[DFT (r2SCAN)] LaPd2InGa2 (space group P-3m1): formation energy = -0.73 eV/atom
[DFT (r2SCAN)] Ca2Au4Zn3Sn (space group No. 115): formation energy = -0.52 eV/atom
[r2SCAN+rVV10] Rb2ThI4Br2 (space group No. 12): formation energy = -1.72 eV/atom
[DFT (r2SCAN)] FePd12Cu3 (space group No. 123): formation energy = -0.09 eV/atom
[r2SCAN+rVV10] CsCaHgCl5 (space group No. 15): formation energy = -1.94 eV/atom
[DFT (r2SCAN)] Ba3CaBi2O9 (space group No. 164): formation energy = -2.23 eV/atom
[r2SCAN+U] ZnVF5 (space group No. 15): formation energy = -2.90 eV/atom
[DFT (r2SCAN)] Sr2MgUS5 (space group No. 36): formation energy = -2.06 eV/atom
[DFT (r2SCAN)] RuAu3Zn6 (space group No. 11): formation energy = -0.17 eV/atom
[DFT (r2SCAN)] Ag5SeO6 (space group No. 12): formation energy = -0.30 eV/atom
[DFT (r2SCAN)] La4RuZn (space group No. 216): formation energy = -0.27 eV/atom
[DFT (r2SCAN)] SrNi2Si (space group No. 59): formation energy = -0.51 eV/atom
[DFT (r2SCAN)] HfTa4Mn5 (space group No. 123): formation energy = -0.10 eV/atom
[r2SCAN+rVV10] ordered Cs1.5Li0.5CeTe3 (space group No. 12): formation energy = -1.37 eV/atom
[r2SCAN+U+rVV10] AgPb2MnCl8 (space group No. 10): formation energy = -1.15 eV/atom
[r2SCAN+rVV10] CsRbTe5 (space group Cm): formation energy = -0.66 eV/atom